Formula & Space group & Case & Theory & Result \\
\hline
Zn2AuGaTe4 & I-42m & - & r2SCAN and r2SCAN+rVV10 & static dielectric constant 12.9 \\
Zr$_{6}$O & P$\bar{3}$1m, No. 162 & - & DFT (r2SCAN) & phonon energy at which the cumulative resistivity at 77 K reaches 50% of its total 14 meV \\
La$_{2}$IrIn$_{8}$ & P4/mmm, No. 123 & - & DFT (r2SCAN) & mean on-site interatomic force constant (IFC) for La 120 N/m; mean on-site interatomic force constant (IFC) for Ir 138 N/m; mean on-site interatomic force constant (IFC) for In 74 N/m \\
ZrAuIn & F$\bar{4}$3m, No. 216 & - & DFT (r2SCAN) & root-mean-square displacement of Zr along one axis at 298 K 0.069 Å; root-mean-square displacement of Au along one axis at 298 K 0.072 Å; root-mean-square displacement of In along one axis at 298 K 0.076 Å \\
Ca2HoTaO6 & P21/c & at 600 K & DFT (r2SCAN) & cubic anharmonic force as a percentage of the harmonic force at classical thermal displacements 22; percentage contribution of four-phonon processes to the scattering of heat-carrying phonons 24; Wigner coherence term as a percentage of total κ$_{L}$ 41 \\
chalcopyrite AIS & I$\bar{4}$2d, No. 122 & conduction-band electrons & PBEsol on HSE06 bands & μ$_{drift}$ (∥ a, 300 K) 640 cm²/(V s); drift mobility μ$_{c}$ along c at T = 300 K 710 cm²/(V s) \\
Mn2VSe6 & C2/m & at 300 K & r2SCAN+rVV10 & frequency ω at which the normalized cumulative κ$_{L}$ reaches 50% 42 cm-1; frequency ω at which the normalized cumulative κ$_{L}$ reaches 90% 92 cm-1 \\
MgZn$_{2}$S$_{3}$ & Imm2, No. 44 & - & DFT (r2SCAN) & root-mean-square displacement of Mg along one axis at 298 K 0.107 Å; root-mean-square displacement of Zn along one axis at 298 K 0.106 Å; root-mean-square displacement of S along one axis at 298 K 0.095 Å \\
BeCdSi$_{2}$As$_{4}$ & I$\bar{4}$, No. 82 & conduction-band electrons & r2SCAN + spin-orbit coupling & thermopower S with 1e+18 carriers/cm³ at 300 K -501 uV/K; thermopower S with 1e+19 carriers/cm³ at 300 K -310 uV/K; thermopower S with 1e+20 carriers/cm³ at 300 K -146 uV/K; thermopower S with 1e+21 carriers/cm³ at 300 K -55 uV/K \\
layered monoclinic germanium(IV) sulfide & - & - & r2SCAN+rVV10 & F$_{vib}$(50 K) 43 meV atom⁻¹; F$_{vib}$(100 K) 39 meV atom⁻¹; F$_{vib}$(200 K) 23 meV atom⁻¹; F$_{vib}$(298 K) -3 meV atom⁻¹; F$_{vib}$(600 K) -124 meV atom⁻¹; F$_{vib}$(1000 K) -341 meV atom⁻¹ \\
stibivanite (VSb2O5) & C2/c & - & r2SCAN+U & specific heat capacity at constant volume c$_{V}$ (T = 298 K) 0.408 kJ/(kg K) \\
C$_{6}$H$_{12}$N$_{6}$O$_{10}$Zn & P$\bar{1}$, No. 2 & - & r2SCAN+rVV10 & rms displacement of O along the a axis at 298 K 0.182 Å; √⟨u_b²⟩ of O at 298 K 0.153 Å; u$_{rms}$ of O along c at 298 K 0.150 Å; rms displacement of N along the a axis at 298 K 0.146 Å; √⟨u_b²⟩ of N at 298 K 0.128 Å; u$_{rms}$ of N along c at 298 K 0.125 Å \\